## gaseous Sn(OH)(dmap), name: (1-dimethylamino-2-propoxo)(hydroxo)tin
binary-encounter-Bethe (BEB) theory on G0W0 levels//ωB97X-D3(BJ) results
remark: not checked against measurements
total electron-impact ionization cross section at 70 eV: 24.9 Å²
total electron-impact ionization cross section at 100 eV: 24.3 Å²
total electron-impact ionization cross section at 200 eV: 19.3 Å²
total electron-impact ionization cross section at 500 eV: 11.4 Å²
total electron-impact ionization cross section at 1000 eV: 6.90 Å²

## amorphous form of In2O3, O atom (bonded to 4 In; 3.12 Å from the defect) at interstitial H (charge +1; as a hydroxyl; nearest metals In at 2.4 Å, In at 2.7 Å, In at 2.7 Å, In at 2.8 Å and In at 2.8 Å)
LAK on r2SCAN geometries results
remark: such values missed their lab check; a learned potential made the glass
electric quadrupole coupling constant C_Q of the O-17 nucleus: -1.12 MHz